rev-vdW-DF2 on r2SCAN+rVV10 geometries run on single Ca atom on freestanding 1T-TiS2 monolayer with two S vacancies at nearest sites on opposite faces (remark: the same calculation in r2SCAN+rVV10 missed its lab check; includes a lasting relaxation of the sheet; the empty opening is metastable) finished: E_sheet + E_free atom − E_sheet+atom at the most stable site = 4.20 eV, relative energy of the deepest site (zero: adatom on pristine sheet) = 0.41 eV
r2SCAN meta-GGA run on Mo (space group Im-3m, #229), defect pair of chlorine and off-center fluorine, each replacing one molybdenum atom,, supercell, N_sites = 108 (remark: this method missed its lab check on indium's pairs in Cu and Ag; may include binding to the vacancy beside F; the two sharing one site, which wasn't tried, may be lower; the interaction reaches far, so further shells and periodic images may matter) finished: maximum binding energy among the configurations examined (attraction positive) = 1.824 eV
RPBE on rescaled r2SCAN geometries run on Cu (space group Fm-3m), Zr-Cl pair (Zr on Cu's site and Cl on Cu's site), 108-site supercell, 4.59 Å apart, on lattice sites 4.37 Å apart, sharing 2 host neighbours (remark: the same calculation in r2SCAN missed its lab check on indium's pairs in Cu and Ag) finished: binding energy of the complex (positive if association is favoured) = 0.081 eV
PBEsol on rescaled r2SCAN geometries run on NiSi (space group Pnma, #62), defect pair of platinum and off-center carbon, each replacing one nickel atom,, MnP-type, 96-site supercell, r = 3.28 Å (lattice-site spacing 2.65 Å), sharing 1 host neighbour(s), C environment 4 Si, 1 Ni (remark: not checked against measurements; may include binding to the vacancy beside C; the interaction reaches far, so further shells and periodic images may matter) finished: binding energy of the complex (positive if association is favoured) = 0.254 eV